First-principles data

| Compound | Space group | Functional | Remark | Result |
|---|---|---|---|---|
| K2MgGeTe4 | I-42m, tetragonal | DFT-HSE06 | - | calculated direct band gap 1.43 eV; calculated band gap including spin-orbit coupling 1.19 eV; calculated minimum direct band gap with spin-orbit coupling 1.41 eV |
| Cr2Rh5Ge | Pbam | DFT-r2SCAN | - | resistivity–mean free path product along the worst axis 24.0 ×10⁻¹⁶ Ω m²; spin polarization P of the electric current 4 % |
| MgFeRh2 | Fm-3m | DFT-r2SCAN | - | real permittivity ε′ at 633 nm 2.6; imaginary relative permittivity (2nk) at 633 nm 31 |
| LiPd4HgP (lithium palladium mercury phosphide) | P4/mmm, tetragonal | DFT-HSE06 | - | calculated band gap including spin-orbit coupling 0.00 eV |
| AgAl2 intermetallic | P4/nmm, tetragonal | DFT-r2SCAN | - | plasma frequency 8.21 eV; rms Fermi velocity ⟨v_F²⟩^(1/2) 12.5 ×10⁵ m/s; ρλ 9.46 ×10⁻¹⁶ Ω m²; minimum plasma frequency 5.86 eV; ωp,max 9.16 eV; ρλ along the most favorable axis 7.74 ×10⁻¹⁶ Ω m² |
| ordered Mg1.5Zn1.5Ga4 | Immm, orthorhombic | DFT-r2SCAN | - | width of the photon-energy range with hyperbolic dispersion 0.00 eV; average interband ε₂ between 800 and 2500 nm 68 |
| V2W intermetallic | Fd-3m, cubic | DFT-r2SCAN | - | K0 249 GPa |
| ScMn6P4 (scandium manganese phosphide) | P-6m2, hexagonal | DFT-r2SCAN | - | resistivity–mean free path product along the worst axis 39.4 ×10⁻¹⁶ Ω m² |
| Bi3MnO7 | Pm | DFT-HSE06 | - | max abs(m) in Mn atomic spheres 2.67 Bohr magnetons |
| Fr3(SO4)2 | C2/m | DFT-r2SCAN | - | convex hull distance ΔE_hull 51 meV per atom; calculated density 5.24 g/cm3; ΔEf with SOC -1.773 eV/atom |
| half-Heusler DyPtSb | - | DFT-r2SCAN | 4f levels left out | dE_g/dP 72.9 meV/GPa; calculated dE_g/d ln V -8.05 eV; calculated hydrostatic deformation potential of the lowest direct gap (dE/d ln V) -8.05 eV; inverse volume compressibility 110 GPa |
| Na2LiGdI6 (sodium lithium gadolinium iodide) | C2, monoclinic | r2SCAN+rVV10 | - | effective valence band density of states (300 K) 9.7e+19 per cm³; energy offset ΔE to the next same-spin valence band 0.00 eV; energy distance to the opposite-spin VBM 0.08 eV |
| Cs3Ce3PaSe8 (cesium cerium protactinium selenide) | R-3m, rhombohedral | r2SCAN+rVV10 | - | formation energy from the elements -1.94 eV/atom |
| CrRh4Al3 intermetallic | Pmmm, orthorhombic | DFT-r2SCAN | - | number of electrons in occupied 3d states per Cr atom 4.8; mean energy of the filled chromium 3d states measured from the Fermi level -2.17 eV; number of electrons in occupied 4d states per Rh atom 8.5; mean energy of the filled rhodium 4d states measured from the Fermi level -3.24 eV; number of electrons in occupied 3p states per Al atom 2.1; mean energy of the filled aluminum 3p states measured from the Fermi level -4.42 eV |
| Na2AuSb2 (sodium gold antimonide) | C2/m, monoclinic | r2SCAN+rVV10 | - | interband ε2 at 0.5 eV 17; interband ε2 at 0.75 eV 14; interband ε2 at 1 eV 8.8; interband ε2 at 1.25 eV 6.8; interband ε2 at 1.5 eV 6.4; interband ε2 at 2 eV 11 |
| SrGa2Si2 (strontium gallium silicide) | P-3m1, trigonal | DFT-r2SCAN | - | size of the Ga NMR quadrupolar coupling CQ 17.6 MHz; position of the highest-frequency peak in the gallium NQR spectrum 8.78 MHz; electric field gradient (EFG) Vzz at silicon nuclei -1.08 ×10²¹ V/m²; EFG asymmetry (Si) 0.00 |
| BaSrAuSi3 (barium strontium gold silicide) | Fmmm, orthorhombic | DFT-r2SCAN | - | L* value 71; a* (CIELAB colour) -2; CIELAB b* 1; chroma (C*ab) 2 |
| Tl2SrHgBr6 (thallium strontium mercury bromide) | R3, rhombohedral | r2SCAN+rVV10 | - | occupied Br 4p band center relative to the valence band maximum -1.32 eV |
| Rh2Zn2Si (rhodium zinc silicide) | P4/mbm, tetragonal | DFT-r2SCAN | - | L* value 74; a* (CIELAB colour) 3; CIELAB b* 5; chroma (C*ab) 6 |
| Ba3Y2OsO9 | P-3m1 | DFT-r2SCAN | - | N_5d(EF) of Ba in states/(eV·Ba atom) 0.076; N_4d(EF) of Y in states/(eV·Y atom) 0.035; N_5d(EF) of Os in states/(eV·Os atom) 2.58; N_2p(EF) of O in states/(eV·O atom) 0.30 |
| Ag2CdGeTe2Se2 | Fmm2, orthorhombic | r2SCAN+rVV10 | - | ratio of bulk modulus to shear modulus 3.84; longitudinal speed of sound 3.33 km s⁻¹; speed of sound (transverse waves) 1.46 km s⁻¹; average speed of sound 1.65 km s⁻¹; characteristic Debye temperature Θ 161 K; amorphous limit of the lattice thermal conductivity 0.37 W/mK |
| CaNiPt3B (calcium nickel platinum boride) | Cmmm, orthorhombic | DFT-r2SCAN | - | Fermi-level density of states g(EF) in the presence of SOC 0.47 per eV per atom; cohesive energy Ec including the spin-orbit interaction 5.33 eV/atom |
| Mg4Ni3In8 intermetallic | P-4m2, tetragonal | DFT-r2SCAN | - | width of the photon-energy range with hyperbolic dispersion 0.00 eV; average interband ε₂ between 800 and 2500 nm 59 |
| C12H16CdN2O10 | P-1, triclinic | r2SCAN+rVV10 | - | number of electrons in occupied 2p states per C atom 2.6; occupied C 2p band center relative to the valence band maximum -5.29 eV; number of electrons in occupied 2p states per O atom 4.9; occupied O 2p band center relative to the valence band maximum -3.81 eV |
| Rh3PtZn4 intermetallic | R-3m, rhombohedral | DFT-r2SCAN | - | L* value 78; a* (CIELAB colour) -2; CIELAB b* 3; chroma (C*ab) 4 |
| Sr6Si2NF | Fm-3m, cubic | r2SCAN+rVV10 | - | energy offset between the first and second valence bands 0.00 eV |
| Ag5CuBr8 | I-4 | r2SCAN+U+rVV10 | - | volume per atom 25.6 Å3/atom |
| Rb3CaSn2Cl9 | P-3m1 | r2SCAN+rVV10 shifted to the HSE06 gap | - | long-wavelength limit of the optical refractive index n∞ 1.87; high-frequency dielectric constant 3.48; refractive index at 589 nm 1.96; birefringence Δn at long wavelengths 0.000; Δn at 589 nm 0.003; Abbe no. 10 |
| V2Pd3Pt4 intermetallic | C2/m, monoclinic | DFT-r2SCAN | - | plasma frequency 2.68 eV; rms Fermi velocity ⟨v_F²⟩^(1/2) 2.18 ×10⁵ m/s; ρλ 16.6 ×10⁻¹⁶ Ω m²; minimum plasma frequency 2.25 eV; ωp,max 3.33 eV; ρλ along the most favorable axis 11.1 ×10⁻¹⁶ Ω m² |
| ordered RbCaAs0.5P0.5 | P4mm, tetragonal | r2SCAN+rVV10 | - | hole effective mass in the ab plane 4.6 m₀; mh* along c 1.5 m₀ |
| La3Ni3Al2 intermetallic | Pnma, orthorhombic | DFT-r2SCAN | - | NN Ni–Al separation 2.37 angstrom; NN La–Ni separation 2.72 angstrom |
| KTlReCl6 (potassium thallium rhenium chloride) | P-31c, trigonal | r2SCAN+rVV10 shifted to the HSE06 gap | - | n(E ⊥ c) at 589 nm 1.96; index of refraction along c at a wavelength of 589 nm 1.95 |